Simulation summary

compound	symmetry	theory	energy of formation [eV/atom]
ordered Zr0.5Ti2.5Co2	P4/mmm, No. 123	r2SCAN meta-GGA	-0.3
Zn6PtNi5	Cmmm, No. 65	r2SCAN meta-GGA	-0.3